DFT results

According to DFT-PBEsol, S diffusion along the coincidence interface of Ir(111) with bcc Ta(110) (matched at 6:5 surface cells, rotated by 19.5°, Ta strained by 0.8% and -1.3%) (remark: the same calculation in r2SCAN missed its lab check; an idealized interface) has an energy difference between substitutional S and the most stable state of S there of 0.19 eV.